Formula & Symmetry & Case & Functional & Remark & Result \\
\hline
monoclinic In3Al3As4Sb2 & Cm, No. 8 & neutral antimony self-interstitial, 36-atom cell, chemical potentials of the pure elements & rev-vdW-DF2 & doubtful & formation enthalpy 2.82 eV \\
orthorhombic chromium cobalt phosphide (CrCoP) & Pnma, No. 62 & - & HSE12 & - & calculated energy band gap 0.00 eV \\
tetragonal strontium titanium niobium oxide (SrTi2Nb2O6) & P4/mmm, No. 123 & neutral niobium vacancy defect, 33-atom cell, chemical potentials of the pure elements & SevenNet-0 (machine-learned potential) & - & formation enthalpy 1.02 eV \\
Zr2TiGeO8 & Cmmm & S substituting for O (next to 1 Ge and 2 Zr), 1 in 32 & DD-RSH-CAM & - & calculated maximum bandgap in the neighbourhood of the Fermi energy 3.216 eV; calculated HOMO-LUMO gap 3.216 eV \\